Calculated properties

Fe3Ir8 [C2/m], under +3.38% shear between [001] and [010] | PBEsol+DMFT | max. long-lived d moment (PM state): 1.204 Bohr magnetons | maximum instantaneous local moment of a d shell: 2.156 Bohr magnetons | QP mass enhancement: 1.820
Na3InCl6 [R-3] | HSE06+BSE | Eb^exc of the direct-exciton ground state: 1.463 eV | lowest bright exciton energy: 4.111 eV | n_BSE(589 nm): 1.835
monoclinic gadolinium(III) oxide | HSE06 | magnetization M: 2.80 μ_B/atom
LaNiGeN [P4/nmm] | vdW-DF3-opt2 | atomic volume: 15.9 Å³ per atom
CaSrCrSnO6 [F-43m] | MACE-MPA-0 (machine-learned potential) | atomic volume: 12.5 Å³ per atom
Nb4MoGe3 [I4/mcm] | r²SCAN+SOC | electronic density of states near the Fermi level (within about 0.4 eV): 0.554 states/eV per atom
ZrCrSi4C6 [Pmm2], -3% uniaxial strain parallel to [001] | r2SCAN | lattice constant a: 3.189 Å | cell length b: 3.197 Å | cell length c: 13.28 Å | mass density: 4.016 g/cm3 | average nearest-neighbor distance ⟨dNN⟩: 1.917 Å | shortest Cr–X distance (X in the first shell): 1.901 Å
Mg5S3Te2 [Immm] | PBEsol | E_form: -1.17 eV atom⁻¹
Ba2ZrPdO6 [Fm-3m] | MACE-MPA-0 (machine-learned potential) | Hill shear modulus: 67.92 GPa | Hill-averaged Young's modulus: 174.4 GPa | elastic stiffness c11: 239.3 GPa | elastic stiffness c12: 81.95 GPa | elastic stiffness c44: 61.57 GPa | Voigt-Reuss-Hill Poisson ratio ν_VRH: 0.284
CoNi2Cu2 [Imm2] | PBEsol | atomic volume: 10.7 Å³ per atom
Hg3SeTe2 [I-4m2] | r2SCAN | minimum optical phonon frequency ω_min at the Γ point (imaginary modes negative): 15.52 cm^-1
Fe5Cd [Cmmm], on the lattice of Fe5Zn | HISS (remark: doubtful: it relaxed to a cell whose proportions differ from the given one's by over 8%) | electronic density of states near the Fermi level (within about 0.2 eV): 0.275 states/eV per atom | spin polarization near EF: -21.84 % | maximum atom-resolved spin moment: 3.194 Bohr magnetons
UPdAs2 [P4/nmm] | LDA (remark: doubtful: it includes the strain energy of another functional's geometry) | E_form: -0.60 eV atom⁻¹
BaCo2Si [P63/mmc], -3.6% biaxial strain parallel to (0001), zero out-of-plane strain | r2SCAN (remark: doubtful) | M_orb for the most magnetic atomic species: 0.046 Bohr magnetons | strain energy per atom: 52.19 meV atom⁻¹ | mean in-plane stress σ∥ (positive = tensile): -11.67 GPa
NbPt2Ni [I4/mmm], on the lattice of HfPt2Ni | PBEsol | bulk modulus K: 220 GPa
TaNb2W3Al2 [C2] | PBEsol | E_form: -0.12 eV atom⁻¹